First-principles data

Q: What does HSE06 hybrid DFT give for the (001) surface of Ca2LaSbO6 [P21/c] (12.3 Å film) (remark: doubtful: the cells may differ in a second way, such as a distortion that only some of them made, so their differences needn't come from the stated change)?
A: The surface energy is 1.37 J/m².

Q: What does r2SCAN meta-GGA give for the (100) facet of tetragonal ZnRhSr [P4/nmm] (11.2 Å thick)?
A: The surface energy is 0.91 J/m².

Task: estimate the r2SCAN meta-GGA result for the (100) facet of tetragonal RuMg₃ [I4/mmm] (10.2 Å thick) (remark: doubtful: the cell's symmetry or starting geometry may have kept it from a lower structure).
Answer: surface energy 1.13 J/m²

Task: estimate the GGA-PBEsol result for the (110) surface of Ga2GeBi [I-42d] (8.5 Å film).
Answer: surface energy 0.50 J/m²

Q: What does r2SCAN+rVV10 give for the (0001) surface of CoNi2Al2 [R-3m] (9.7 Å film) (remark: doubtful: it includes the strain energy of another functional's geometry)?
A: The surface energy is 2.15 J/m².

Q: What does SOGGA give for the (11-20) surface of Pt2NiAgAl6 [P3m1] (8.4 Å film) (remark: doubtful: it includes the strain energy of another functional's geometry)?
A: The surface energy is 1.60 J/m².

Q: What does BEEF-vdW give for the (110) surface of FeRh5Ga4 [P4/mmm] (8.4 Å film) (remark: doubtful: it includes the strain energy of another functional's geometry)?
A: The surface energy is 1.34 J/m².

Task: estimate the mBEEF result for the (100) surface of HfNb5C4 [C2/m] (13.2 Å film) (remark: doubtful: it includes the strain energy of another functional's geometry).
Answer: surface energy 2.12 J/m²

Task: estimate the optPBE-vdW result for the (010) facet of monoclinic Al₂Ga₂InSb₅ [Cm] (4.4 Å thick) (remark: doubtful: it includes the strain energy of another functional's geometry).
Answer: surface energy 0.47 J/m²

Task: estimate the WC result for the (001) facet of monoclinic AuAsTe [C2/m] (11.8 Å thick) (remark: doubtful: it includes the strain energy of another functional's geometry).
Answer: surface energy 0.46 J/m²

Q: What does PET-OMat-S (machine-learned potential) give for the (110) surface of W3MoN4 [Pmn21] (8.1 Å film)?
A: The surface energy is 1.51 J/m².

Task: estimate the HSE06 hybrid DFT result for the (100) facet of monoclinic Ca₃N₂ (tricalcium dinitride) [C2/m] (12.1 Å thick).
Answer: surface energy 0.89 J/m²